When a Ge_Ga center in alpha-gallia (with the pure elements as reservoirs) is calculated with rev-vdW-DF2 with HSE06 band edges (remark: not checked against measurements), the formation energy ΔE_f with the Fermi level at the center of the bandgap is 0.14 eV and the defect charge state q (E_F at midgap) is 1 e. When a P_Sn center in rutile tin(IV) oxide (with the pure elements as reservoirs) is calculated with r²SCAN with HSE06 band edges (remark: not checked against measurements), the formation energy ΔE_f with the Fermi level at the center of the bandgap is 0.27 eV and the defect charge state q (E_F at midgap) is 1 e. We ran HSE on interstitial Ti in monoclinic As2Se3 (P21/c) (with the pure elements as reservoirs) (remark: a lower state may be missing; a hybrid suits this metal reservoir poorly; not checked against measurements) and found that its formation energy ΔE_f with the Fermi level at the center of the bandgap is -0.92 eV, its defect charge state q (E_F at midgap) is 0.00 e, its E_f(q = +3, E_F = E_VBM) is -3.35 eV, its E_f(q = +2, E_F = E_VBM) is -2.96 eV, its E_f(q = 0, E_F = E_VBM) is -0.92 eV and its E_f(q = -2, E_F = E_VBM) is 2.37 eV. When interstitial P in 2H-MoS2 (P63/mmc) (with the pure elements as reservoirs) is calculated with rev-vdW-DF2 with HSE06 band edges (remark: a lower state may be missing; not checked against measurements), the formation energy ΔE_f with the Fermi level at the center of the bandgap is 2.73 eV and the defect charge state q (E_F at midgap) is -1 e.